compound  symmetry  case  method  remark  result
monoclinic ordered CuGaTe₁.₅S₀.₅  C2, No. 5  temperature: 300  PBEsol  -  lattice thermal conductivity along the most conductive direction at 300 K from the Boltzmann transport equation with PBEsol 8.46 W m⁻¹ K⁻¹; average lattice thermal conductivity of the isotopically pure crystal at 300 K (BTE, PBEsol) 8.43 W m⁻¹ K⁻¹; 4ph share of the total scattering rate of heat-carrying phonons in a PBEsol phonon BTE calculation at 300 K 15.8 %; MFP above which phonons contribute half of κL at 300 K from the Boltzmann transport equation with PBEsol 118.6 nm; PBEsol lattice thermal conductivity κa at T = 300 K from the Peierls–Boltzmann equation 8.45 W m⁻¹ K⁻¹; κph,b (300 K, PBEsol BTE) 8.19 W m⁻¹ K⁻¹
monoclinic Cu₂CdSnSeS₃  Cm, No. 8  temperature: 300  PBEsol  without scattering by electrons  lattice thermal conductivity along the most conductive direction at 300 K from the Boltzmann transport equation with PBEsol 6.64 W m⁻¹ K⁻¹; average lattice thermal conductivity of the isotopically pure crystal at 300 K (BTE, PBEsol) 6.14 W m⁻¹ K⁻¹; PBEsol lattice thermal conductivity κa at T = 300 K from the Peierls–Boltzmann equation 6.64 W m⁻¹ K⁻¹; κph,b (300 K, PBEsol BTE) 6.53 W m⁻¹ K⁻¹; κL along the c axis at 300 K from the phonon BTE with PBEsol 5.65 W m⁻¹ K⁻¹
ZnRh2O4  Fd-3m  temperature: 300  PBEsol  -  lattice thermal conductivity along the most conductive direction at 300 K from the Boltzmann transport equation with PBEsol 45.16 W m⁻¹ K⁻¹; average lattice thermal conductivity of the isotopically pure crystal at 300 K (BTE, PBEsol) 46.99 W m⁻¹ K⁻¹; 4ph share of the total scattering rate of heat-carrying phonons in a PBEsol phonon BTE calculation at 300 K 7.6 %; MFP above which phonons contribute half of κL at 300 K from the Boltzmann transport equation with PBEsol 134.5 nm; PBEsol lattice thermal conductivity κa at T = 300 K from the Peierls–Boltzmann equation 45.16 W m⁻¹ K⁻¹; κph,b (300 K, PBEsol BTE) 45.16 W m⁻¹ K⁻¹
rhombohedral La₃BiO₆  R3̄, No. 148  temperature: 300  PBEsol  -  lattice thermal conductivity along the most conductive direction at 300 K from the Boltzmann transport equation with PBEsol 2.76 W m⁻¹ K⁻¹; average lattice thermal conductivity of the isotopically pure crystal at 300 K (BTE, PBEsol) 2.63 W m⁻¹ K⁻¹; 4ph share of the total scattering rate of heat-carrying phonons in a PBEsol phonon BTE calculation at 300 K 11.6 %; MFP above which phonons contribute half of κL at 300 K from the Boltzmann transport equation with PBEsol 33.4 nm; PBEsol lattice thermal conductivity κa at T = 300 K from the Peierls–Boltzmann equation 2.76 W m⁻¹ K⁻¹; κph,b (300 K, PBEsol BTE) 2.76 W m⁻¹ K⁻¹
clinopyroxene NaScGe₂O₆  -  temperature: 300  PBEsol  -  lattice thermal conductivity along the most conductive direction at 300 K from the Boltzmann transport equation with PBEsol 3.13 W m⁻¹ K⁻¹; average lattice thermal conductivity of the isotopically pure crystal at 300 K (BTE, PBEsol) 2.42 W m⁻¹ K⁻¹; 4ph share of the total scattering rate of heat-carrying phonons in a PBEsol phonon BTE calculation at 300 K 23.7 %; MFP above which phonons contribute half of κL at 300 K from the Boltzmann transport equation with PBEsol 10.3 nm; PBEsol lattice thermal conductivity κa at T = 300 K from the Peierls–Boltzmann equation 1.97 W m⁻¹ K⁻¹; κph,b (300 K, PBEsol BTE) 2.25 W m⁻¹ K⁻¹
cubic ordered Hg₀.₇₅Cd₀.₂₅Te  P4̄3m, No. 215  temperature: 300  PBEsol  without scattering by electrons  lattice thermal conductivity along the most conductive direction at 300 K from the Boltzmann transport equation with PBEsol 1.29 W m⁻¹ K⁻¹; average lattice thermal conductivity of the isotopically pure crystal at 300 K (BTE, PBEsol) 1.29 W m⁻¹ K⁻¹; PBEsol lattice thermal conductivity κa at T = 300 K from the Peierls–Boltzmann equation 1.29 W m⁻¹ K⁻¹; κph,b (300 K, PBEsol BTE) 1.29 W m⁻¹ K⁻¹; κL along the c axis at 300 K from the phonon BTE with PBEsol 1.29 W m⁻¹ K⁻¹
rhombohedral Ca₂NCl  R3̄m, No. 166  temperature: 300, grain: 20  PBEsol  -  lattice thermal conductivity along the most conductive direction at 300 K from the Boltzmann transport equation with PBEsol 7.99 W m⁻¹ K⁻¹; average lattice thermal conductivity of the isotopically pure crystal at 300 K (BTE, PBEsol) 6.76 W m⁻¹ K⁻¹; 4ph share of the total scattering rate of heat-carrying phonons in a PBEsol phonon BTE calculation at 300 K 11.9 %; MFP above which phonons contribute half of κL at 300 K from the Boltzmann transport equation with PBEsol 12.5 nm; PBEsol lattice thermal conductivity κa at T = 300 K from the Peierls–Boltzmann equation 7.99 W m⁻¹ K⁻¹; κph,b (300 K, PBEsol BTE) 7.99 W m⁻¹ K⁻¹
cubic MgPdTe  F4̄3m, No. 216  temperature: 300  PBEsol  without scattering by electrons; metallic, and in good metals electrons carry most of the heat; the lattice part leaves out scattering by electrons, so may be too high  lattice thermal conductivity along the most conductive direction at 300 K from the Boltzmann transport equation with PBEsol 5.91 W m⁻¹ K⁻¹; average lattice thermal conductivity of the isotopically pure crystal at 300 K (BTE, PBEsol) 6.02 W m⁻¹ K⁻¹; PBEsol lattice thermal conductivity κa at T = 300 K from the Peierls–Boltzmann equation 5.91 W m⁻¹ K⁻¹; κph,b (300 K, PBEsol BTE) 5.91 W m⁻¹ K⁻¹; κL along the c axis at 300 K from the phonon BTE with PBEsol 5.91 W m⁻¹ K⁻¹
cubic Mg₃NiO₄  Pm3̄m, No. 221  temperature: 300  PBEsol  without scattering by spins  lattice thermal conductivity along the most conductive direction at 300 K from the Boltzmann transport equation with PBEsol 33.49 W m⁻¹ K⁻¹; average lattice thermal conductivity of the isotopically pure crystal at 300 K (BTE, PBEsol) 35.52 W m⁻¹ K⁻¹; PBEsol lattice thermal conductivity κa at T = 300 K from the Peierls–Boltzmann equation 33.49 W m⁻¹ K⁻¹; κph,b (300 K, PBEsol BTE) 33.49 W m⁻¹ K⁻¹; κL along the c axis at 300 K from the phonon BTE with PBEsol 33.49 W m⁻¹ K⁻¹
tetragonal SrCu₂O₂  I4₁/amd, No. 141  temperature: 300  PBEsol  -  lattice thermal conductivity along the most conductive direction at 300 K from the Boltzmann transport equation with PBEsol 2.25 W m⁻¹ K⁻¹; average lattice thermal conductivity of the isotopically pure crystal at 300 K (BTE, PBEsol) 2.02 W m⁻¹ K⁻¹; 4ph share of the total scattering rate of heat-carrying phonons in a PBEsol phonon BTE calculation at 300 K 23.4 %; MFP above which phonons contribute half of κL at 300 K from the Boltzmann transport equation with PBEsol 7.1 nm; PBEsol lattice thermal conductivity κa at T = 300 K from the Peierls–Boltzmann equation 1.89 W m⁻¹ K⁻¹; κph,b (300 K, PBEsol BTE) 1.89 W m⁻¹ K⁻¹
rhombohedral In₇Te₁₀  R32, No. 155  temperature: 300  PBEsol  -  lattice thermal conductivity along the most conductive direction at 300 K from the Boltzmann transport equation with PBEsol 0.36 W m⁻¹ K⁻¹; average lattice thermal conductivity of the isotopically pure crystal at 300 K (BTE, PBEsol) 0.26 W m⁻¹ K⁻¹; 4ph share of the total scattering rate of heat-carrying phonons in a PBEsol phonon BTE calculation at 300 K 36.9 %; MFP above which phonons contribute half of κL at 300 K from the Boltzmann transport equation with PBEsol 26.3 nm; PBEsol lattice thermal conductivity κa at T = 300 K from the Peierls–Boltzmann equation 0.21 W m⁻¹ K⁻¹; κph,b (300 K, PBEsol BTE) 0.21 W m⁻¹ K⁻¹
BiZrRuO6  P312  temperature: 300  PBEsol  without scattering by spins  lattice thermal conductivity along the most conductive direction at 300 K from the Boltzmann transport equation with PBEsol 3.12 W m⁻¹ K⁻¹; average lattice thermal conductivity of the isotopically pure crystal at 300 K (BTE, PBEsol) 3.03 W m⁻¹ K⁻¹; PBEsol lattice thermal conductivity κa at T = 300 K from the Peierls–Boltzmann equation 3.12 W m⁻¹ K⁻¹; κph,b (300 K, PBEsol BTE) 3.12 W m⁻¹ K⁻¹; κL along the c axis at 300 K from the phonon BTE with PBEsol 2.84 W m⁻¹ K⁻¹